DFT results

* ScPd4InGa2 (P4/mmm): r2SCAN+D3(BJ)-ATM density of states within about 0.2 eV of the Fermi level 0.423 states/eV per atom
* BaZnGa (P4/nmm): DFT-r2SCAN (remark: doubtful: the average over energy may be far from the value at the Fermi level itself, and can even change the other way) density of states within about 0.2 eV of the Fermi level 0.567 states/eV per atom
* LaNi3Cu2 (P6/mmm): DFT-HSE06 density of states within about 0.2 eV of the Fermi level 0.312 states/eV per atom
* HfZr<sub>2</sub> (P6/mmm): rev-vdW-DF2 density of states within about 0.2 eV of the Fermi level 0.760 states/eV per atom, mean Fermi velocity 3.754 10⁵ m/s
* Ni3S (Cmcm), +1.5% biaxial strain in the (001) plane: DFT-PBEsol density of states within about 0.2 eV of the Fermi level 1.031 states/eV per atom, energy relative to the unstrained cell 3.471 meV/atom, mean in-plane stress, positive in tension 3.138 GPa
* Fe2Ga2S5 (P-3m1), +2.4% uniaxial strain along [11-20], other dimensions held: rVV10 (remark: not the ground state) density of states within about 0.2 eV of the Fermi level 0.744 states/eV per atom, spin polarisation near the Fermi level -58.65 %, largest spin moment on one atom 3.236 μB, energy relative to the unstrained cell 2.638 meV/atom, uniaxial stress, positive in tension 1.981 GPa
* ScTiZn (P4/nmm): DFT-r2SCAN density of states within about 0.2 eV of the Fermi level 0.714 states/eV per atom, Drude plasma energy (mean over directions) 2.965 eV, Drude plasma energy (in the basal plane) 3.406 eV, Drude plasma energy (along c) 1.778 eV, resistivity times mean free path, ρλ (mean over directions) 17.54 10⁻¹⁶ Ω m², resistivity times mean free path, ρλ (in the basal plane) 13.21 10⁻¹⁶ Ω m²
* V2CuSi (P4/mmm), on the lattice of V2CuAl: AM05 density of states within about 0.2 eV of the Fermi level 0.567 states/eV per atom